Calculations on PbO2 (P21/m) with r2SCAN+rVV10 yield an electron effective mass of 10.00 electron masses.

Calculations on NiPdF6 (Fm-3m) with r2SCAN+U yield an electron effective mass of 1.30 electron masses.

With r2SCAN+rVV10, we obtain for CeI2F (P6_3/mmc) an electron effective mass of 41.00 electron masses.

Calculations on SrPbAc2O6 (R3) with DFT (r2SCAN) yield an electron effective mass of 0.58 electron masses.

Calculations on RbCu2Br3 (Cmcm) with r2SCAN+rVV10 yield an electron effective mass of 0.33 electron masses.

Calculations on K2MgZn2Se4 (C2/m) with r2SCAN+rVV10 yield an electron effective mass of 0.24 electron masses.

Calculations on NaLiSiAs2 (C2/m) with DFT (r2SCAN) yield an electron effective mass of 0.19 electron masses.

Calculations on CdMn5Cl12 (C2/m) with r2SCAN+U+rVV10 yield an electron effective mass of 2.00 electron masses.